{"compound": "InGaZnO4 with an amorphous structure", "system": "Ga atom (with a share of the trapped electrons; neighbours O at 1.85, 1.93 and 1.97 Å; nearest metal Zn at 2.42 Å; 1.53 Å from the defect) at an O vacancy (charge 0; the missing O was bonded to 1 Ga and 3 Zn; nearest metals Ga at 1.5 Å, Zn at 1.5 Å, Zn at 2.6 Å, Zn at 2.7 Å and Ga at 3.6 Å)", "method": "LAK ΔSCF on r²SCAN geometries", "remark": "not checked against measurements; a learned potential made the glass", "Ga 2p core-level binding energy shift relative to the Ga average in the defect-free film [eV]": -0.29}
{"compound": "amorphous Ga2O3", "system": "Ga atom (neighbours O at 1.89, 1.92, 2.01 and 2.07 Å; H at 1.57 Å; nearest metal Ga at 2.92 Å; 1.57 Å from the defect) at an O vacancy holding one H (charge -1; as H on metal; the missing O was bonded to 3 Ga; nearest metals Ga at 1.7 Å, Ga at 1.9 Å, Ga at 2.2 Å, Ga at 2.7 Å and Ga at 3.2 Å)", "method": "HSE06 ΔSCF on r²SCAN geometries", "remark": "not checked against measurements; a learned potential made the glass; metals trap two of the electrons, and in HSE06 such forms are almost never as stable as charge +1; without the cell's charged background, about 0.2 eV higher per unit of positive charge", "Ga 2p core-level binding energy shift relative to the Ga average in the defect-free film [eV]": -0.10}